We ran GGA-PBE on Co12 Dy1 Ga1 (space group Fm3̄c) and found that its E_form is -0.06 eV per atom. We ran SevenNet-0 (machine-learned potential) on Ag3Br2I (space group P-6m2) and found that its E_form is -0.35 eV per atom. When Ge1 Hf1 Nb3 Si3 (space group Pm) is calculated with MACE-MPA-0 (machine-learned potential), the E_form is -0.57 eV per atom. When Ge1 Pt6 Si2 (space group P6̄) is calculated with GGA-PBEsol, the E_form is -0.58 eV per atom. When Fe1 Nb1 O6 Sn2 (space group P4/mmm) is calculated with r²SCAN (remark: doubtful: it includes the strain energy of another functional's geometry), the E_form is -1.74 eV per atom. We ran GGA-PBEsol on fluorite TiO₂ (space group Fm3̄m) (remark: doubtful: it includes the strain energy of another functional's geometry) and found that its E_form is -2.89 eV per atom. In experiments on TiO2 (phase not stated), the formation enthalpy is -938.7 kJ/mol (298 K). When Cu1 Fe1 O3 Sr1 (space group P2/m) is calculated with GGA-PBEsol, the E_form is -1.59 eV per atom. We ran SevenNet-l3i5 (machine-learned potential) on Al3 Rh1 Ru2 (space group P3̄m1) and found that its E_form is -0.85 eV per atom. We ran GGA-PBE on Al1 In6 N7 (space group C2/m) and found that its E_form is 0.19 eV per atom. When B2 C1 Lu1 Ni2 (space group I4/mmm) is calculated with MACE-MPA-0 (machine-learned potential), the E_form is -0.54 eV per atom. We ran PBE+U on As1 Ni2 O6 Sb1 (space group Cmcm) and found that its E_form is -1.53 eV per atom. When Al6 Co2 Mo3 (space group P1̄) is calculated with GGA-PBE, the E_form is -0.13 eV per atom. When As2 Ga4 P1 Sb1 (space group Pmm2) is calculated with GGA-PBE (remark: doubtful: it includes the strain energy of another functional's geometry), the E_form is -0.28 eV per atom. We ran GGA-PBE on Bi1 Nb1 O10 Ta2 (space group Pm) and found that its E_form is -2.21 eV per atom. When Hf1 O4 Zr1 (space group Cmmm) is calculated with GGA-PBE, the E_form is -3.49 eV per atom. When Li1 Na1 Nb1 Se2 (space group P3m1) is calculated with PET-OMat-S (machine-learned potential), the E_form is -0.69 eV per atom.